{"formula": "LuPO4", "sg": "P6222", "xc": "DFT (r2SCAN)", "ρ_calc [g/cc]": 5.48, "energy above the convex hull of competing phases [meV per atom]": 72, "atomization energy per atom [eV atom⁻¹]": 6.37, "experiment": "LuPO4 (I41/amd): density = 6.53 g/cm³"}
{"formula": "NaCuH3", "sg": "Pm-3m", "xc": "DFT-PBE", "ρ_calc [g/cc]": 3.45, "energy above the convex hull of competing phases [meV per atom]": 54, "atomization energy per atom [eV atom⁻¹]": 2.31, "Fermi-level density of states [per eV per atom]": 0.12}
{"formula": "Hf2CP", "sg": "P63/mmc", "xc": "DFT-PBEsol", "ρ_calc [g/cc]": 11.22, "Fermi-level density of states [per eV per atom]": 0.44}
{"formula": "NaLaO2", "sg": "I41/amd", "xc": "DFT (r2SCAN)", "ρ_calc [g/cc]": 4.90, "energy above the convex hull of competing phases [meV per atom]": -68, "atomization energy per atom [eV atom⁻¹]": 5.56}
{"formula": "Hf2BN", "sg": "R-3m", "xc": "DFT (r2SCAN)", "ρ_calc [g/cc]": 12.79, "energy above the convex hull of competing phases [meV per atom]": 38, "atomization energy per atom [eV atom⁻¹]": 7.29, "Fermi-level density of states [per eV per atom]": 0.24}
{"formula": "Cu2SnS3", "sg": "Cc", "xc": "DFT (r2SCAN)", "ρ_calc [g/cc]": 4.74, "atomization energy per atom [eV atom⁻¹]": 3.74, "Fermi-level density of states [per eV per atom]": 0.006, "experiment": "density = 4.708 g/cm³ (monoclinic, X-ray density)"}
{"formula": "AuCdSb", "sg": "F-43m", "xc": "DFT-PBEsol", "ρ_calc [g/cc]": 10.18, "Fermi-level density of states [per eV per atom]": 0.28}
{"formula": "YRu2Ge2", "sg": "I4/mmm", "xc": "DFT (r2SCAN)", "ρ_calc [g/cc]": 8.21, "energy above the convex hull of competing phases [meV per atom]": -91, "atomization energy per atom [eV atom⁻¹]": 5.60, "Fermi-level density of states [per eV per atom]": 0.44}
{"formula": "V2O5", "sg": "C2/c", "xc": "r2SCAN+rVV10", "ρ_calc [g/cc]": 4.26, "energy above the convex hull of competing phases [meV per atom]": 30, "atomization energy per atom [eV atom⁻¹]": 5.92, "experiment": "V2O5 (Pmmn): density = 3.35 g/cm³ (298 K), cohesive energy = 5.68 eV per atom (atomization enthalpy at 298 K, from measured heats, thermochemical cycle)"}
{"formula": "Cs2UO4", "sg": "I4/mmm", "xc": "DFT (r2SCAN)", "ρ_calc [g/cc]": 6.50, "energy above the convex hull of competing phases [meV per atom]": -107, "atomization energy per atom [eV atom⁻¹]": 5.44, "experiment": "density = 6.57 g/cm³ (ceramic, 298 K, theoretical density from X-ray lattice parameters, hot-pressed sample, powder XRD)"}
{"formula": "LiMgPdCu", "sg": "F-43m", "xc": "DFT (r2SCAN)", "ρ_calc [g/cc]": 5.87, "atomization energy per atom [eV atom⁻¹]": 3.11, "Fermi-level density of states [per eV per atom]": 0.317}
{"formula": "HgSbAsS4", "sg": "P1", "xc": "r2SCAN+rVV10", "ρ_calc [g/cc]": 5.10, "energy above the convex hull of competing phases [meV per atom]": 29, "atomization energy per atom [eV atom⁻¹]": 2.92}
{"formula": "CsAgBrCl", "sg": "P4/nmm", "xc": "r2SCAN+rVV10", "ρ_calc [g/cc]": 4.62, "energy above the convex hull of competing phases [meV per atom]": 3, "atomization energy per atom [eV atom⁻¹]": 3.07}
{"formula": "Na2TlInTe4", "sg": "I-42m", "xc": "r2SCAN+rVV10", "ρ_calc [g/cc]": 5.86, "atomization energy per atom [eV atom⁻¹]": 2.78}
{"formula": "Hf2Ru3Sb2", "sg": "R3m", "xc": "DFT-PBE", "ρ_calc [g/cc]": 11.62, "energy above the convex hull of competing phases [meV per atom]": -29, "atomization energy per atom [eV atom⁻¹]": 6.06}
{"formula": "Zr2NbIn", "sg": "P4/mmm", "xc": "DFT (r2SCAN)", "ρ_calc [g/cc]": 7.59, "atomization energy per atom [eV atom⁻¹]": 5.27, "Fermi-level density of states [per eV per atom]": 0.875}
{"formula": "TiRh7", "sg": "Fm-3m", "xc": "DFT-PBEsol", "ρ_calc [g/cc]": 11.72, "Fermi-level density of states [per eV per atom]": 0.81}
{"formula": "CaPd2P2", "sg": "I4/mmm", "xc": "DFT (r2SCAN)", "ρ_calc [g/cc]": 6.28, "atomization energy per atom [eV atom⁻¹]": 4.34, "Fermi-level density of states [per eV per atom]": 0.348}
{"formula": "NbCrSi", "sg": "P-62m", "xc": "DFT (r2SCAN)", "ρ_calc [g/cc]": 6.53, "atomization energy per atom [eV atom⁻¹]": 5.33, "Fermi-level density of states [per eV per atom]": 0.48, "experiment": "density = 6.6 g/cm³ (Fe2P type, direct density measurement)"}
{"formula": "Rb2Ba2CeO5", "sg": "C2", "xc": "DFT (r2SCAN)", "ρ_calc [g/cc]": 5.45, "energy above the convex hull of competing phases [meV per atom]": 33, "atomization energy per atom [eV atom⁻¹]": 4.99}
{"formula": "Pt3B", "sg": "Cm", "xc": "DFT (r2SCAN)", "ρ_calc [g/cc]": 18.21, "atomization energy per atom [eV atom⁻¹]": 6.03, "Fermi-level density of states [per eV per atom]": 0.345}
{"formula": "Pd5InGe", "sg": "I4mm", "xc": "DFT (r2SCAN)", "ρ_calc [g/cc]": 10.56, "energy above the convex hull of competing phases [meV per atom]": 39, "atomization energy per atom [eV atom⁻¹]": 4.31, "Fermi-level density of states [per eV per atom]": 0.29}
{"formula": "Y3S2", "sg": "P-3m1", "xc": "DFT (r2SCAN)", "ρ_calc [g/cc]": 4.55, "energy above the convex hull of competing phases [meV per atom]": 33, "Fermi-level density of states [per eV per atom]": 0.58}
{"formula": "TlLaGeCl6", "sg": "P3", "xc": "r2SCAN+rVV10", "ρ_calc [g/cc]": 4.53, "energy above the convex hull of competing phases [meV per atom]": 12, "atomization energy per atom [eV atom⁻¹]": 3.92}
{"formula": "Rb2NaBiCl6", "sg": "Fm-3m", "xc": "r2SCAN+rVV10", "ρ_calc [g/cc]": 3.35, "energy above the convex hull of competing phases [meV per atom]": 34, "atomization energy per atom [eV atom⁻¹]": 3.19}
{"formula": "L10 PdZn", "sg": "P4/mmm", "xc": "r2SCAN+rVV10", "ρ_calc [g/cc]": 10.38, "energy above the convex hull of competing phases [meV per atom]": -71, "atomization energy per atom [eV atom⁻¹]": 3.66, "Fermi-level density of states [per eV per atom]": 0.20}
{"formula": "Cs3Pt2Ge2Cl", "sg": "Cmcm", "xc": "r2SCAN+rVV10", "ρ_calc [g/cc]": 5.74, "atomization energy per atom [eV atom⁻¹]": 3.87, "Fermi-level density of states [per eV per atom]": 0.194}
{"formula": "Na2LiNb3O9", "sg": "P3c1", "xc": "DFT (r2SCAN)", "ρ_calc [g/cc]": 4.53, "energy above the convex hull of competing phases [meV per atom]": 15, "atomization energy per atom [eV atom⁻¹]": 5.98}
{"formula": "Li2CaSiO4", "sg": "Pc", "xc": "DFT-PBEsol", "ρ_calc [g/cc]": 2.62}
{"formula": "CaAc2Te4", "sg": "I-42d", "xc": "r2SCAN+rVV10", "ρ_calc [g/cc]": 6.94, "energy above the convex hull of competing phases [meV per atom]": 16, "atomization energy per atom [eV atom⁻¹]": 4.75}
{"formula": "BaTeO3", "sg": "R3c", "xc": "DFT (r2SCAN)", "ρ_calc [g/cc]": 5.84, "energy above the convex hull of competing phases [meV per atom]": 44, "atomization energy per atom [eV atom⁻¹]": 4.62}
{"formula": "ordered Ba0.5Sr0.5NbO3", "sg": "P4/mmm", "xc": "DFT (r2SCAN)", "ρ_calc [g/cc]": 6.25, "energy above the convex hull of competing phases [meV per atom]": 1, "atomization energy per atom [eV atom⁻¹]": 6.48, "Fermi-level density of states [per eV per atom]": 0.25}